Within r2SCAN meta-GGA, the (B_N–O_N) defect complex in hexagonal BN (at the measured lattice, charge +1) (remark: such values missed their lab check, which had only other elements) is found to have a B 1s initial-state CLS (binding-energy scale, perfect-crystal reference) of one atom at a distance of 0.8 Å from the defect centre of 1.08 eV, a B 1s initial-state CLS (binding-energy scale, perfect-crystal reference) of one atom at a distance of 1.3 Å from the defect centre of -2.04 eV, a B 1s initial-state CLS (binding-energy scale, perfect-crystal reference) of one atom at a distance of 1.9 Å from the defect centre of 2.59 eV, a B 1s initial-state CLS (binding-energy scale, perfect-crystal reference) of one atom at a distance of 2.1 Å from the defect centre of -0.44 eV, a B 1s initial-state CLS (binding-energy scale, perfect-crystal reference) of one atom at a distance of 2.7 Å from the defect centre of 2.25 eV and a B 1s initial-state CLS (binding-energy scale, perfect-crystal reference) of one atom at a distance of 2.8 Å from the defect centre of -0.65 eV.